Simulation summary

Mo(111): SiH2SiH2* → 2 SiH2* by RPBE//rev-vdW-DF2 (remark: the barrier may be too low, as DFT didn't follow the whole path; the saddle is mainly another motion than the bond's breaking) -> activation barrier relative to the adsorbed reactant 0.70 eV
CH3CH2CHC* → CH3CHCHC* + H* on Ru(10-15) by r2SCAN+rVV10//rev-vdW-DF2 (remark: the same calculation in rev-vdW-DF2 missed its lab check) -> activation barrier relative to the adsorbed reactant 0.06 eV